First-principles data

With DFT-PBEsol, we obtain for Sn3GeSi8 (space group Cm) (-1% uniaxial strain along [010]) a volume of 23 Å³ per atom.
Calculations on Sr4GeBr4 (space group P-43m) with DFT-PBEsol yield an energy of formation of -1.5 eV per atom.
With SevenNet-0 (machine-learned potential), we obtain for Ti3SiS8 (space group C2/m) a volume of 19 Å³ per atom.
Calculations on ZrNb₂MoN₄ (space group Cm) with DFT (r2SCAN) yield a shortest distance from Zr to its first shell of neighbours of 2.260 Å and a longest distance from Zr to its first shell of neighbours of 2.316 Å.